{"compound": "an O vacancy in amorphous In-Ga-Zn oxide (In:Ga:Zn = 1:4:1)", "system": "mean over O sites bonded to 1 In + 2 Ga + 1 Zn", "method": "r2SCAN", "remark": "a learned potential made the glass; not checked against measurements", "energy relative to the average O site (charge +2) [eV]": 0.20}
{"compound": "interstitial hydrogen near the interface between amorphous HfO₂ and the underlying amorphous SiO₂", "system": "3.8 Å into the amorphous HfO2 from interface 1, bonded to 1 O at charge +1, bonded to 3 Hf at charge -1", "method": "TASK", "remark": "one site in one model; shallow levels aren't counted", "stable charge with the Fermi level at the VBM of amorphous HfO2 [e]": 1, "stable charge with the Fermi level at the CBM of amorphous HfO2 [e]": -1}
{"compound": "gaseous Zr(NMe2)", "system": "name: (dimethylamido)zirconium", "method": "B2GP-PLYP-D3(BJ)//ωB97X-D3(BJ)", "remark": "not checked against measurements; spin-contaminated; not a one-electron transition, so may not be a spectrum's first strong band", "anion vertical detachment energy [eV]": 0.43}
{"compound": "gas-phase dissociative electron attachment e⁻ + SnMe(OH)3 → SnMe(OH)2⁻ + OH", "method": "CCSD(T)//ωB97X-D3(BJ)", "remark": "not checked against measurements", "thermochemical threshold energy at 0 K [eV]": 1.68}